formula	symmetry	system	theory	result	measured
hexagonal Zr2Nb6Mn9Be2	P-6m2	non-spin-polarized	r²SCAN	density ρ 7.96 g cm⁻³; cohesive energy (E_coh) 4.48 eV/atom; DOS at E_F 0.79 per eV per atom	-
monoclinic Nd2AlMoO6	P2_1/c	-	r²SCAN	density ρ 7.09 g cm⁻³; decomposition energy (negative if stable) 80 meV atom⁻¹	-
rhombohedral ZnSnSb2 (zinc tin antimonide)	R3m	-	r2SCAN+rVV10	density ρ 5.73 g cm⁻³; decomposition energy (negative if stable) 30 meV atom⁻¹; cohesive energy (E_coh) 2.74 eV/atom; DOS at E_F 0.08 per eV per atom	ZnSnSb2 (sphalerite, F-43m): density 5.67 g/cm³
Cu2HfRuS5	C2	-	r2SCAN+rVV10	density ρ 5.89 g cm⁻³; decomposition energy (negative if stable) 131 meV atom⁻¹; cohesive energy (E_coh) 4.91 eV/atom; DOS at E_F 0.50 per eV per atom	-
orthorhombic Ni2O	Imma	-	r2SCAN+U	density ρ 6.84 g cm⁻³; DOS at E_F 0.25 per eV per atom	-
tetragonal SrTiO2	P4/mmm	-	r2SCAN+U	density ρ 4.92 g cm⁻³; decomposition energy (negative if stable) 82 meV atom⁻¹; DOS at E_F 0.22 per eV per atom	-
tetragonal Ni2SeS	P-4	-	r2SCAN+rVV10	density ρ 6.12 g cm⁻³; decomposition energy (negative if stable) 107 meV atom⁻¹; cohesive energy (E_coh) 4.23 eV/atom; DOS at E_F 0.08 per eV per atom	-
orthorhombic Bi2NbO5	Immm	-	r2SCAN+rVV10	density ρ 8.79 g cm⁻³; decomposition energy (negative if stable) 215 meV atom⁻¹; cohesive energy (E_coh) 5.10 eV/atom; DOS at E_F 0.11 per eV per atom	-
tetragonal SrCuIn5	I4mm	-	r²SCAN	density ρ 6.76 g cm⁻³; decomposition energy (negative if stable) 15 meV atom⁻¹; cohesive energy (E_coh) 2.82 eV/atom; DOS at E_F 0.26 per eV per atom	-
orthorhombic MnCl2 (manganese dichloride)	Pnnm	-	r2SCAN+rVV10	density ρ 3.22 g cm⁻³; cohesive energy (E_coh) 3.69 eV/atom	MnCl2 (R-3m): cohesive energy 3.5 eV per atom (heats of formation); MnCl2 (scacchite, R-3m): density 2.977 g/cm³ (298 K, specific gravity)
monoclinic Mo4Te3	C2/m	-	r2SCAN+rVV10	density ρ 8.34 g cm⁻³; decomposition energy (negative if stable) 229 meV atom⁻¹; cohesive energy (E_coh) 4.49 eV/atom; DOS at E_F 0.25 per eV per atom	-
monoclinic Li3NbO3	P2_1/c	-	r²SCAN	density ρ 3.86 g cm⁻³; decomposition energy (negative if stable) 65 meV atom⁻¹; cohesive energy (E_coh) 5.09 eV/atom	-
tetragonal FeRhAl2	I4/mmm	-	r²SCAN	density ρ 6.82 g cm⁻³; decomposition energy (negative if stable) 30 meV atom⁻¹; cohesive energy (E_coh) 5.00 eV/atom; DOS at E_F 0.22 per eV per atom	-
rhombohedral BiOF (bismuth oxide fluoride)	R3	-	r²SCAN	density ρ 6.13 g cm⁻³; decomposition energy (negative if stable) 208 meV atom⁻¹; cohesive energy (E_coh) 3.74 eV/atom	BiOF (zavaritskite, P4/nmm): density 9 g/cm³ (synthetic)
rhombohedral MgCoAlGeO6	R-3	-	r²SCAN	density ρ 5.17 g cm⁻³; decomposition energy (negative if stable) 77 meV atom⁻¹; cohesive energy (E_coh) 5.35 eV/atom	-
InAlSn	Imm2	-	r²SCAN	density ρ 6.05 g cm⁻³; decomposition energy (negative if stable) 218 meV atom⁻¹; cohesive energy (E_coh) 2.87 eV/atom; DOS at E_F 0.43 per eV per atom	-
monoclinic InThMo2N5	P2_1/m	-	r2SCAN+rVV10	density ρ 7.43 g cm⁻³; decomposition energy (negative if stable) 103 meV atom⁻¹; cohesive energy (E_coh) 5.82 eV/atom; DOS at E_F 0.20 per eV per atom	-
monoclinic Ni3Sb2O8	Cm	-	r2SCAN+U	density ρ 5.56 g cm⁻³; decomposition energy (negative if stable) 410 meV atom⁻¹	-
rhombohedral Cu2AgIn3	R-3m	-	r²SCAN	density ρ 8.55 g cm⁻³; decomposition energy (negative if stable) 180 meV atom⁻¹; cohesive energy (E_coh) 2.86 eV/atom; DOS at E_F 0.33 per eV per atom	-
orthorhombic Mn2Ni3Si3	Pnma	-	r²SCAN	density ρ 6.30 g cm⁻³; decomposition energy (negative if stable) 114 meV atom⁻¹; cohesive energy (E_coh) 4.70 eV/atom; DOS at E_F 0.50 per eV per atom	-
rhombohedral Ba2LaAg2	R-3	-	r²SCAN	density ρ 5.61 g cm⁻³; decomposition energy (negative if stable) 42 meV atom⁻¹; cohesive energy (E_coh) 2.92 eV/atom; DOS at E_F 0.99 per eV per atom	-
orthorhombic Ti4CoC2	Cmcm	-	r²SCAN	density ρ 5.30 g cm⁻³; decomposition energy (negative if stable) 94 meV atom⁻¹; cohesive energy (E_coh) 6.19 eV/atom; DOS at E_F 0.39 per eV per atom	-
HgBe3O4	P1	-	r2SCAN+rVV10	density ρ 6.53 g cm⁻³; decomposition energy (negative if stable) 51 meV atom⁻¹; cohesive energy (E_coh) 5.30 eV/atom	-
Zr9C	P63/mmc	-	r²SCAN	density ρ 6.38 g cm⁻³; decomposition energy (negative if stable) 26 meV atom⁻¹; DOS at E_F 0.65 per eV per atom	-
hexagonal Bi2Ge2Te5	P-3m1	-	rev-vdW-DF2	density ρ 7.09 g cm⁻³; decomposition energy (negative if stable) 8 meV atom⁻¹	density 7.28 g/cm³ (trigonal, 87 K, calculated from lattice parameters)
Mn2FeCo	C2/m	-	r²SCAN	density ρ 7.54 g cm⁻³; decomposition energy (negative if stable) 76 meV atom⁻¹; cohesive energy (E_coh) 4.06 eV/atom; DOS at E_F 0.32 per eV per atom	-
hexagonal Be5C2H2	P6_3mc	-	r²SCAN	density ρ 1.71 g cm⁻³; cohesive energy (E_coh) 4.20 eV/atom; DOS at E_F 0.177 per eV per atom	-
orthorhombic In2VAsSe6	Imma	-	r2SCAN+rVV10	density ρ 5.44 g cm⁻³; decomposition energy (negative if stable) 59 meV atom⁻¹; cohesive energy (E_coh) 3.52 eV/atom; DOS at E_F 0.15 per eV per atom	-
tetragonal NiSn2Te3	P4/mmm	-	r2SCAN+rVV10	density ρ 6.58 g cm⁻³; decomposition energy (negative if stable) 249 meV atom⁻¹; cohesive energy (E_coh) 3.25 eV/atom; DOS at E_F 0.77 per eV per atom	-
tetragonal Be2AlPN4	P-4m2	-	r²SCAN	density ρ 3.23 g cm⁻³; cohesive energy (E_coh) 5.22 eV/atom	-
monoclinic Mg9V7O16	C2/m	-	r2SCAN+U	density ρ 4.48 g cm⁻³; decomposition energy (negative if stable) 1 meV atom⁻¹	-
MgPdInSb3	Cm	-	r2SCAN+rVV10	density ρ 6.59 g cm⁻³; decomposition energy (negative if stable) 49 meV atom⁻¹; cohesive energy (E_coh) 3.23 eV/atom; DOS at E_F 0.33 per eV per atom	-